Calculated properties

- Al1 La1 Mn3 N4 (Pmm2): DFT-r2SCAN formation energy -0.92 eV per atom
- Cu1 Mg3 Ni2 O6 (Cm): r²SCAN+U formation energy -2.04 eV per atom
- As3 Pd5 (Pmm2): r²SCAN+rVV10 formation energy -0.33 eV per atom
- Er1 O6 Se1 Y1 (I4₁cd): r²SCAN+rVV10 formation energy -2.65 eV per atom
- Cr7 Ge1 (P4/nmm): DFT-r2SCAN formation energy 0.01 eV per atom
- Ba3 Ca2 O5 (Cm): DFT-r2SCAN formation energy -2.85 eV per atom
- O4 Sr1 Ta3 (C2/m): DFT-r2SCAN formation energy -2.51 eV per atom
- Ga2 Pd1 Te5 Zn1 (P3m1): r²SCAN+rVV10 formation energy -0.40 eV per atom
- Bi1 Cd1 F4 La1 O2 (I4mm): r²SCAN+rVV10 formation energy -2.71 eV per atom
- GdFe3B2 (P6/mmm): DFT-r2SCAN formation energy -0.20 eV per atom
- C1 Nb3 (C2/m): DFT-r2SCAN formation energy -0.34 eV per atom
- Mg1 Ni1 O4 Zr1 (P2/c): r²SCAN+U formation energy -2.83 eV per atom